Task: estimate the r2SCAN result for Sc<sub>3</sub>PdN (Pm-3m).
Answer: real part ε<sub>1</sub> of the complex permittivity for 633 nm light 7.2 and imaginary part of the dielectric function at 633 nm 11

Q: What does r2SCAN give for ZrTi2Rh (Immm)?
A: The real part ε<sub>1</sub> of the complex permittivity for 633 nm light is -5.8 and the imaginary part of the dielectric function at 633 nm is 26.